rVV10 run on 2H-WS2 in P63/mmc, Zr substituting for W, 1 in 8 (remark: doubtful) finished: net spin magnetic moment per cell = 0.295 μ_B, maximum spin magnetic moment on a single atom = 0.044 μ_B
DFT (PBEsol) run on YCuS2 in Pnma, As substituting for S (4-fold site), 1 in 16 (remark: doubtful: the moment doesn't fit the electron count, so bands are partly filled on this k-mesh) finished: net spin magnetic moment per cell = 0.668 μ_B, maximum spin magnetic moment on a single atom = 0.155 μ_B
B1WC run on majindeite (Mg₂Mo₃O₈), substitutional Mn impurity at the Mg site (Mn_Mg) (4-fold site), 1 out of 4 finished: net spin magnetic moment per cell = 5 μ_B
DFT (r2SCAN) run on CrOCl, substitutional N impurity at the O site (N_O) in a sheet, N doping level: 25% finished: net spin magnetic moment per cell = 11 μ_B, maximum spin magnetic moment on a single atom = 2.794 μ_B
r2SCAN+D3(BJ)-ATM run on orthorhombic Rb₂Cu₂HfTe₄ in C222, no. 21, substitutional Bi impurity at the Te site (Bi_Te), 1 out of 16 finished: net spin magnetic moment per cell = 1 μ_B, maximum spin magnetic moment on a single atom = 0.241 μ_B
TASK run on NiC2N2S2 in C2/m, neutral N-on-S antisite, 42-atom cell finished: net spin magnetic moment per cell = 10.99 μ_B, maximum spin magnetic moment on a single atom = 1.500 μ_B
hybrid DFT (HSE06) run on triclinic Ga₆Al₁₅Si₂P₁₉ in P1, no. 1, two widely spaced dopants (remark: doubtful) finished: net spin magnetic moment per cell = 0.500 μ_B, maximum spin magnetic moment on a single atom = 0.089 μ_B
DFT (r2SCAN) run on cubic K₂LiCrF₆ in Fm3̄m, no. 225, substitutional Ba impurity at the K site (Ba_K), 1 out of 8 finished: net spin magnetic moment per cell = 13 μ_B, maximum spin magnetic moment on a single atom = 3.080 μ_B
DFT (LDA) run on L12 Fe₃Ge, substitutional Sb impurity at the Ge site (Sb_Ge), 1 out of 8 (remark: doubtful) finished: net spin magnetic moment per cell = 49.26 μ_B
PBEsol+SOC run on wolframite InNbO₄, substitutional Ru impurity at the In site (Ru_In), 1 out of 4 finished: net spin magnetic moment per cell = 0.971 μ_B, maximum spin magnetic moment on a single atom = 0.746 μ_B, magnitude of the largest atomic orbital magnetic moment = 0.235 μ_B
hybrid DFT (HSE06) run on rhombohedral Ba₃Cr₂O₈ in R3̄m, no. 166, substitutional Ca impurity at the Ba site (Ca_Ba) (6-fold site), 1 out of 6 finished: net spin magnetic moment per cell = 4 μ_B, maximum spin magnetic moment on a single atom = 0.829 μ_B
SCAN run on PdN₂O₆, neutral vacant N site (Va_N) in a sheet, 36 atoms/cell finished: net spin magnetic moment per cell = 1 μ_B, maximum spin magnetic moment on a single atom = 0.357 μ_B